First-principles data

crystal & space group & theory & mean atomic volume [Å³ per atom] \\
\hline
K2ThF6 & P-62m & r²SCAN0 & 15.6 \\
CsB₂F₇ & Fmm2 & PBE & 17.7 \\
Ca₂AsH & R3̄m & PBE & 23.2 \\
CsZnVF₆ & Imma & r²SCAN & 15.7 \\